Simulation summary

With r2SCAN meta-GGA, we obtain for Sr3Zn2Al4 (P-6m2) an interband ε2 at 3 eV of 9.1 and an interband ε2 at 5 eV of 4.0.
Calculations on Ag2 Ga6 Mg1 (P6/mmm) with r2SCAN meta-GGA yield an interband ε2 at 0.5 eV of 103, an interband ε2 at 0.75 eV of 54, an interband ε2 at 1 eV of 51, an interband ε2 at 1.25 eV of 59, an interband ε2 at 1.5 eV of 37 and an interband ε2 at 2 eV of 15.
Calculations on Mn2Al (I4/mmm) with r2SCAN meta-GGA yield an interband ε2 at 3 eV of 14 and an interband ε2 at 5 eV of 7.3.
Calculations on Al1 Cu3 (Pmmm) with r2SCAN meta-GGA yield an interband ε2 at 3 eV of 9.9 and an interband ε2 at 5 eV of 7.5.
Calculations on Ba2 Bi4 In2 Sn1 (C2/m) with r2SCAN+rVV10 yield an interband ε2 at 0.5 eV of 21, an interband ε2 at 0.75 eV of 18, an interband ε2 at 1 eV of 22, an interband ε2 at 1.25 eV of 22, an interband ε2 at 1.5 eV of 23 and an interband ε2 at 2 eV of 26.
Calculations on Pt1 Se2 Ti6 (P-62m) with r2SCAN meta-GGA yield an interband ε2 at 0.5 eV of 81, an interband ε2 at 0.75 eV of 69, an interband ε2 at 1 eV of 36, an interband ε2 at 1.25 eV of 40, an interband ε2 at 1.5 eV of 36 and an interband ε2 at 2 eV of 25.
Calculations on B1 In1 Zr3 (Pm-3m) with r2SCAN meta-GGA yield an interband ε2 at 3 eV of 18 and an interband ε2 at 5 eV of 6.5.
With r2SCAN meta-GGA, we obtain for Cu6 Ge1 In1 (Pmm2) an interband ε2 at 3 eV of 11 and an interband ε2 at 5 eV of 6.9.
Calculations on Ag5 Bi1 Pd6 (Cmmm) with r2SCAN meta-GGA yield an interband ε2 at 0.5 eV of 76, an interband ε2 at 0.75 eV of 52, an interband ε2 at 1 eV of 36, an interband ε2 at 1.25 eV of 26, an interband ε2 at 1.5 eV of 22 and an interband ε2 at 2 eV of 18.
Calculations on Bi2 C1 Ni4 (I4/mmm) with r2SCAN meta-GGA yield an interband ε2 at 0.5 eV of 64, an interband ε2 at 0.75 eV of 44, an interband ε2 at 1 eV of 36, an interband ε2 at 1.25 eV of 28, an interband ε2 at 1.5 eV of 28 and an interband ε2 at 2 eV of 26.
With r2SCAN meta-GGA, we obtain for Hf6ZnGa (P4/mmm) an interband ε2 at 0.5 eV of 63, an interband ε2 at 0.75 eV of 48, an interband ε2 at 1 eV of 55, an interband ε2 at 1.25 eV of 44, an interband ε2 at 1.5 eV of 36 and an interband ε2 at 2 eV of 27.
Calculations on BaScPt2Ga2 (P-3m1) with r2SCAN meta-GGA yield an interband ε2 at 0.5 eV of 65, an interband ε2 at 0.75 eV of 30, an interband ε2 at 1 eV of 21, an interband ε2 at 1.25 eV of 14, an interband ε2 at 1.5 eV of 15 and an interband ε2 at 2 eV of 12.
Calculations on Y6IrSi2 (P-62m) with r2SCAN meta-GGA yield an interband ε2 at 0.5 eV of 37, an interband ε2 at 0.75 eV of 39, an interband ε2 at 1 eV of 39, an interband ε2 at 1.25 eV of 30, an interband ε2 at 1.5 eV of 19 and an interband ε2 at 2 eV of 11.
Calculations on Sc2RuRh (P4/mmm) with r2SCAN meta-GGA yield an interband ε2 at 3 eV of 10 and an interband ε2 at 5 eV of 14.
Calculations on Ag1 Mg3 Sc4 (P4/mmm) with r2SCAN meta-GGA yield an interband ε2 at 3 eV of 6.8 and an interband ε2 at 5 eV of 6.6.
With r2SCAN meta-GGA, we obtain for PdPtSb2 (P-3m1) an interband ε2 at 0.5 eV of 50, an interband ε2 at 0.75 eV of 43, an interband ε2 at 1 eV of 40, an interband ε2 at 1.25 eV of 32, an interband ε2 at 1.5 eV of 28 and an interband ε2 at 2 eV of 17.
With r2SCAN meta-GGA, we obtain for B1 Ir1 Pt1 (Fdd2) an interband ε2 at 0.5 eV of 88, an interband ε2 at 0.75 eV of 78, an interband ε2 at 1 eV of 46, an interband ε2 at 1.25 eV of 31, an interband ε2 at 1.5 eV of 23 and an interband ε2 at 2 eV of 17.
With r2SCAN meta-GGA, we obtain for Mo3 Ta13 (Amm2) an interband ε2 at 3 eV of 18 and an interband ε2 at 5 eV of 17.
With r2SCAN meta-GGA, we obtain for Sr2Ag3Zn2 (C2/m) an interband ε2 at 0.5 eV of 58, an interband ε2 at 0.75 eV of 43, an interband ε2 at 1 eV of 33, an interband ε2 at 1.25 eV of 27, an interband ε2 at 1.5 eV of 16 and an interband ε2 at 2 eV of 9.4.
Calculations on Ru5 Y1 Zr4 (P4/mmm) with r2SCAN meta-GGA yield an interband ε2 at 3 eV of 20 and an interband ε2 at 5 eV of 12.
With r2SCAN meta-GGA, we obtain for Y3CuAl5 (P-62m) an interband ε2 at 0.5 eV of 51, an interband ε2 at 0.75 eV of 26, an interband ε2 at 1 eV of 26, an interband ε2 at 1.25 eV of 27, an interband ε2 at 1.5 eV of 31 and an interband ε2 at 2 eV of 26.
With r2SCAN meta-GGA, we obtain for Li1 Ru2 Sc3 (P4/mmm) an interband ε2 at 3 eV of 11 and an interband ε2 at 5 eV of 8.7.
Calculations on Mn1 N1 Ni2 Zn1 (P4/mmm) with r2SCAN meta-GGA yield an interband ε2 at 3 eV of 13 and an interband ε2 at 5 eV of 7.7.
Calculations on Co3 Rh1 (P63/mmc) with r2SCAN meta-GGA yield an interband ε2 at 0.5 eV of 47, an interband ε2 at 0.75 eV of 31, an interband ε2 at 1 eV of 28, an interband ε2 at 1.25 eV of 39, an interband ε2 at 1.5 eV of 54 and an interband ε2 at 2 eV of 40.
With r2SCAN meta-GGA, we obtain for ScMgZn4 (P6/mmm) an interband ε2 at 3 eV of 17 and an interband ε2 at 5 eV of 5.8.
Calculations on CaMgCu (P21/c) with r2SCAN meta-GGA yield an interband ε2 at 0.5 eV of 104, an interband ε2 at 0.75 eV of 63, an interband ε2 at 1 eV of 35, an interband ε2 at 1.25 eV of 22, an interband ε2 at 1.5 eV of 16 and an interband ε2 at 2 eV of 7.9.
Calculations on SrRhIrSi2 (I-4m2) with r2SCAN meta-GGA yield an interband ε2 at 0.5 eV of 15, an interband ε2 at 0.75 eV of 22, an interband ε2 at 1 eV of 22, an interband ε2 at 1.25 eV of 19, an interband ε2 at 1.5 eV of 18 and an interband ε2 at 2 eV of 12.
With r2SCAN meta-GGA, we obtain for half-Heusler LiInSn an interband ε2 at 3 eV of 34 and an interband ε2 at 5 eV of 4.2.
With r2SCAN meta-GGA, we obtain for Ga6 Hf1 Ti5 (Immm) an interband ε2 at 0.5 eV of 22, an interband ε2 at 0.75 eV of 21, an interband ε2 at 1 eV of 15, an interband ε2 at 1.25 eV of 20, an interband ε2 at 1.5 eV of 21 and an interband ε2 at 2 eV of 17.
Calculations on Au1 Mg2 Pt9 (P4/mmm) with r2SCAN meta-GGA yield an interband ε2 at 0.5 eV of 111, an interband ε2 at 0.75 eV of 84, an interband ε2 at 1 eV of 56, an interband ε2 at 1.25 eV of 37, an interband ε2 at 1.5 eV of 29 and an interband ε2 at 2 eV of 19.
With r2SCAN meta-GGA, we obtain for Mn2GaS4 (Fd-3m) an interband ε2 at 3 eV of 4.3 and an interband ε2 at 5 eV of 7.4.
With r2SCAN meta-GGA, we obtain for Fe1 Ni1 V2 (P4/mmm) an interband ε2 at 3 eV of 20 and an interband ε2 at 5 eV of 9.2.